Computed values

Task: estimate the LDA result for a perovskite CaTiO3 supercell of 8 formula units with 1 Ti replaced by Ga and another 1 by Ta (lowest-energy config. found, stress = 0, SG P1, pseudocubic a ≤ b ≤ c, single domain, 0 K, const. strain) (remark: the same calculation in r2SCAN+rVV10 missed its lab check; functionals disagree over twofold along one direction; the cell is polar, so this may be a frozen ferroelectric's response; r2SCAN+rVV10 overestimates undoped CaTiO3's permittivity).
Answer: directionally averaged static relative permittivity εr 169, zero-frequency relative permittivity along a 171, εb(0) 180 and static permittivity parallel to the c axis 158